Calculated properties

At the HSE06 level, CuTi2O5 [C2/c, monoclinic] shows a computed band gap of 3.50 eV. At the r2SCAN level, Sr2Co4GaSi3 [P4mm, tetragonal] shows a volume of 16.9 Å³ per atom. According to r2SCAN, NaInO2 [R-3m, rhombohedral] has an energy of formation of -1.88 eV per atom. At the r2SCAN+U level, the (111) In3VO6 surface [Ia-3, cubic] (on: anion) shows an adsorption energy of H on an anion of -0.70 eV. At the r2SCAN level, Hf15PdSi16 [Cm] shows a volume of 16.9 Å³ per atom. According to r2SCAN+rVV10, Gd4C2I5 [C2/m] has an energy of formation of -1.26 eV per atom. According to the study of adsorption in HSE06+D4 (starting from r2SCAN's structures), the (021) D0a TiCu3 surface has an adsorption energy of H by HSE06+D4 of -0.89 eV. According to HSE06 with spin-orbit coupling where it matters, at 300 K, defect chalcopyrite ZnGa2Te4 [I-4] has a density-of-states mass of the holes in HSE06 of 0.57 mₑ. According to the study of a defect (r2SCAN, against HSE06's band edges, with one trapped carrier's self-interaction removed), C substituting for N in zinc-blende BN has a defect's formation energy in mid-gap, under the growth that favours it of 0.73 eV. At the r2SCAN level, BaMgO2 [P3121, trigonal] (remark: no self-trapped carrier was found) shows an electron self-trapping energy of 0.00 eV. At the r2SCAN level, Y2SbSe [Pmmn, orthorhombic] shows a density of 5.83 g/cm³, an energy above competing phases of 9 meV/atom, a cohesive energy of 5.04 eV/atom and a states at Fermi level of 0.35 per eV per atom. At the the study of adsorption in HSE06+D4 (starting from r2SCAN's structures) level, the (001) HfMoN surface [P4/nmm, tetragonal] shows an adsorption energy of OH by HSE06+D4 of -0.79 eV. At the r2SCAN+rVV10 level, Sc6Pd7Al16 [Fm-3m, cubic] shows a computed band gap of 0.00 eV. At the r2SCAN level, the (111) Ca2PbO4 surface [Pbam, orthorhombic] shows a surface energy of 1.00 J/m². At the r2SCAN+rVV10 level, the (2-1-13) Zn3In2Te6 surface [R3, rhombohedral] (remark: may be polar) shows a surface energy of 0.51 J/m². At the r2SCAN level, a neutral Zn monovacancy in MnPt6Zn5 [Cmmm, orthorhombic] shows a change of the net moment by a vacancy of 0.00 μB.